With DFT (PBEsol), we obtain for TaHfB₄ (space group No. 71) a volume per atom of 9.3 Å3/atom.
Calculations on Ga₂ZnZr (space group No. 131) with r2SCAN meta-GGA yield a volume per atom of 16.5 Å3/atom.
Calculations on vanadium pentasulfide (space group No. 12) with r2SCAN meta-GGA yield a volume per atom of 19.7 Å3/atom.
With r2SCAN+rVV10, we obtain for Sr₃As₂O₃Te₃ (space group No. 160) a volume per atom of 24.9 Å3/atom.